{"compound": "free pair of neutral nitrogen and silver atoms", "system": "lowest electronic state found, relative to the separate atoms", "method": "scalar-relativistic PBE0", "remark": "not checked against measurements", "potential energy of interaction with the atoms 1.6 Å apart [eV]": 0.801, "potential energy of interaction with the atoms 1.8 Å apart [eV]": -0.762, "potential energy of interaction with the atoms 2 Å apart [eV]": -1.156}